Simulation summary

r²SCAN+rVV10 predicts that orthorhombic Y$_{3}$AlC$_{3}$ (space group Pmma) has a formation energy of -0.5 eV/atom.
r²SCAN+U predicts that LiNi2F6 (space group Cmmm) (remark: the magnetic order is undecided) has a magnetic moment per atom of 0.2 μB/atom.
r2SCAN predicts that tetragonal K$_{7}$Ni$_{3}$O$_{6}$ (space group P4/mmm) has a mean atomic volume of 21 Å³ per atom.
PBE gives CdSe2O5 (space group C2/c) a magnetic moment per atom of 0.0 μB/atom.
r2SCAN gives UAuSn (space group P-6m2) a formation energy of -0.4 eV/atom.
r²SCAN+rVV10 gives CsAgAu2S2 (space group Cmcm) a mean atomic volume of 29 Å³ per atom.
r2SCAN predicts that orthorhombic CuAlTe$_{2}$ (space group Pna2$_{1}$) has a mean atomic volume of 27 Å³ per atom.
PBE gives monoclinic Pb$_{2}$CdF$_{6}$ (space group P2$_{1}$/c) a formation energy of -2.3 eV/atom.